Computed values

Q: What does LDA on r2SCAN+rVV10 geometries give for a free-standing (-111) slab of monoclinic (P21/c) ZrO<sub>2</sub> with 6 cation layers ((2×1) slab cell, clean, 2 La-for-Zr substitution and 1 V_O per 89 Å² surface unit cell, dopants in the surface cation plane) (remark: the same calculation in r2SCAN+rVV10 missed its lab check)?
A: The segregation energy from the film's middle (negative if favorable) is -1.668 eV per La.